Computed values

## NbMnGe4 (C2/m, No. 12)
MACE-MPA-0 (machine-learned potential) results
E_form: -0.10 eV atom⁻¹

## YSiGeTaO8 (I-4)
DFT-LDA results
E_form: -3.05 eV atom⁻¹

## α-WO3 (P4/nmm, No. 129)
DFT (PBEsol) results
E_form: -2.19 eV atom⁻¹
measured: WO3 (monoclinic, P21/c): formation enthalpy = -842.7 kJ/mol, or -2.184 eV/atom (298 K)

## NaLi2Sb (P63mc, No. 186)
DFT (PBEsol) results
E_form: -0.54 eV atom⁻¹

## TaNbP2 (Pc)
RPBE results
remark: doubtful: it includes the strain energy of another functional's geometry
E_form: -0.95 eV atom⁻¹

## ordered In0.25Ga0.75Se (P21/m, No. 11)
PET-OMAD-S+D3(BJ) (machine-learned potential) results
E_form: -0.48 eV atom⁻¹

## NbWSe4 (C2/m, No. 12)
PBE+D3(BJ) results
E_form: -0.70 eV atom⁻¹

## BaSr3Al2Nb2O12 (I4mm, No. 107)
r2SCAN meta-GGA results
E_form: -3.22 eV atom⁻¹

## ordered Ta0.75Nb0.25P (C2, No. 5)
PET-MAD-S 1.6 (machine-learned potential) results
E_form: -1.04 eV atom⁻¹

## Ca4SeO3 (Pm-3m)
DFT (PBEsol) results
E_form: -2.43 eV atom⁻¹

## HfSnS4 (P2/m)
r2SCAN+D3(BJ) results
E_form: -1.18 eV atom⁻¹

## CuPt-ordered GaAs0.5Sb0.5 (R3m, No. 160)
r2SCAN meta-GGA results
remark: doubtful: it includes the strain energy of another functional's geometry
E_form: -0.30 eV atom⁻¹

## natisite-type Li2TiSiO5
DFT (PBEsol) results
E_form: -2.81 eV atom⁻¹

## ordered NiGe0.5Si0.5 (Pmc21, No. 26)
RPBE results
remark: doubtful: it includes the strain energy of another functional's geometry
E_form: -0.31 eV atom⁻¹

## ordered W0.5Mo0.5Te2 (Cm, No. 8)
DFT (PBEsol) results
remark: doubtful: it includes the strain energy of another functional's geometry
E_form: -0.14 eV atom⁻¹

## NbCrGe (P-62m, No. 189)
DFT (PBEsol) results
E_form: -0.33 eV atom⁻¹

## ZrTa2C3 (Immm, No. 71)
PET-OMAD-S (machine-learned potential) results
E_form: -0.82 eV atom⁻¹

## α-quartz SiO2 (P3221)
DFT-LDA results
E_form: -3.15 eV atom⁻¹
measured: formation enthalpy = -910.94 kJ/mol (alpha quartz)

## Sb2Se2Te (R3m, No. 160)
optB88-vdW results
remark: doubtful: it includes the strain energy of another functional's geometry
E_form: -0.22 eV atom⁻¹

## Bi2InSbTe3Se3 (Cm, No. 8)
DFT-LDA results
remark: doubtful: it includes the strain energy of another functional's geometry
E_form: -0.25 eV atom⁻¹

## GaNbS2Se2 (Pm, No. 6)
r2SCAN+D3(BJ) results
E_form: -0.78 eV atom⁻¹

## CdZn2O3 (Cmc21, No. 36)
SevenNet-0 (machine-learned potential) results
E_form: -1.32 eV atom⁻¹

## ScIn2AlO6 (R3, No. 146)
DFT (PBEsol) results
E_form: -2.45 eV atom⁻¹

## SrCaPbSnO6 (Cm, No. 8)
LAK results
remark: doubtful: it includes the strain energy of another functional's geometry
E_form: -2.24 eV atom⁻¹